Computed values

amorphous phase of Si2N2O, reaction Si-N + HCl → Si-Cl + H-N of one molecule with one Si-N bond, reaction at one 1.87 Å bond selected for a low product state, where the attacked Si has 1 O and 3 N ligands and the departing N binds 3 Si at 89° and 153° to that bond by PBE0-D3(BJ) on r²SCAN+rVV10 geometries (remark: a learned potential made the glass) -> calculated Γ-point band gap of the cell before the molecule is introduced 4.96 eV, calculated Γ-point band gap of the supercell in the pre-reaction complex 4.95 eV, calculated band gap Eg at Γ for the transition structure 5.06 eV, calculated band gap Eg of the simulation cell (Γ point, product) 5.14 eV